DFT results

Q: What does HSE06+D3 give for Mg3AsP (space group R-3, #148)?
A: The calculated E_gap is 1.44 eV.

Task: estimate the r²SCAN+U result for NaFe2PtO4 (space group P-3m1, #164).
Answer: calculated E_gap 0.00 eV